| Formula | Space group | Case | Functional | Remark | Result | observed |
|---|---|---|---|---|---|---|
| (0001) Au2 Cu3 surface | R-3m, rhombohedral | 7.1 Å film | DFT-r2SCAN | - | surface formation energy 1.32 J m-2 | Cu0.6Au0.4 (alloy): mean surface energy = 0.93 J/m² (1123 K) |
| KOsF6 | R-3m | - | r2SCANh | - | net spin moment 0.38 Bohr magnetons per atom | - |
| (11-20) Cu1 F6 Mg1 Na1 surface | P312, trigonal | 7.7 Å film | DFT-HSE06 | doubtful: the run may have ended in a false, metastable or unconverged electronic or spin state | electron affinity χ 6.96 eV | - |
| Ag3 Al4 Ga1 La2 | P-4m2, tetragonal | neutral vacant La site, 30-atom cell, from the pure elements | DFT-PBEsol | - | defect formation enthalpy ΔHf 4.15 eV | - |
| Lu3Te2SeH3 | R32 | - | DFT-r2SCAN | - | bulk modulus 81 GPa | - |
| Y6C2PS3 | C2/m | (010) surface, 5.6 Å film | DFT-r2SCAN | - | E_vac − EF 2.62 eV | - |
| C4 Nb1 Ta1 Ti2 | I4/mmm, tetragonal | neutral vacant C site (next to 1 Nb, 1 Ta and 4 Ti), 32-atom cell, from the pure elements | optB88-vdW | doubtful: it includes the strain energy of another functional's geometry | defect formation enthalpy ΔHf 0.84 eV | - |
| Co2 Fe4 Si1 Sn1 | P-4m2, tetragonal | Cu replacing Fe (13-fold site), 1 in 16 | DFT-PBEsol | - | substitutional energy 0.56 eV | - |
| Ga1 In1 Mg1 O4 | Imma, orthorhombic | Zn replacing In, 1 in 4 | DFT-r2SCAN | - | total spin moment ms of the cell 0.999 μB; maximum site-projected spin moment 0.173 μB | - |
| Bi4 Ge1 Se7 | P-3m1, trigonal | Zn replacing Bi (site 2 of 2), 1 in 12 | r2SCAN+rVV10 | - | a 4.089 angstrom; lattice constant c 22.66 angstrom; mean distance between the dopant and its 6 nearest neighbours 3.058 angstrom; volume change per atom -2.091 % | - |
| Al5 Mo1 | P6322, hexagonal | Li replacing Al (site 2 of 3), 10% Li | DFT-r2SCAN | - | a 4.878 angstrom; lattice constant c 8.775 angstrom; mean distance between the dopant and its 12 nearest neighbours 2.759 angstrom; volume change per atom -0.408 % | - |
| Pd5Bi2 | P-1 | neutral Pd-on-Bi antisite (11-fold site), 28-atom cell, Bi-rich | PET-MAD-S 1.6 (machine-learned potential) | - | defect formation enthalpy ΔHf 1.30 eV | - |